Simulation summary

SCAN predicts that Sc2BiS (R-3m) has a DOS near E_F (about ±0.2 eV) of 0.493 states/eV per atom and an average Fermi velocity of 4.603 10⁵ m/s.
DFT (PBEsol) predicts that cubic NiGe (P2_13, cubic) (+2% strain along [111], no Poisson relaxation) has a strain-induced change in total energy of 3.175 meV per atom and an applied uniaxial stress (σ > 0 for tension) of 3.991 GPa.